{"compound": "bilayer of GaSe-type In2SeTe (Te-In-In-Se from the bottom) on GaSe-type In2SeTe (Se-In-In-Te from the bottom) in AbbA AbbA stacking", "system": "bottom-up stacking notation, uppercase anions", "method": "LDA", "remark": "not checked against measurements", "energy difference ΔE from the AbbA BccB stacking order [meV per unit cell]": 94.23, "vertical separation between the closest atomic planes of neighboring layers [Å]": 4.022}
{"compound": "bilayer of GaSe-type Ga2SeTe (Se-Ga-Ga-Te from the bottom) on GaSe-type Ga2SeTe (Te-Ga-Ga-Se from the bottom) in AbbA AbbA stacking", "system": "bottom-up stacking notation, uppercase anions", "method": "optB86b-vdW", "remark": "not checked against measurements; sensitive to the choice of valence shells", "energy difference ΔE from the AbbA BccB stacking order [meV per unit cell]": 85.52, "vertical separation between the closest atomic planes of neighboring layers [Å]": 3.876}